## MgHgZn2S4 (I-42m)
r2SCAN results
volume: 21.8 A^3/atom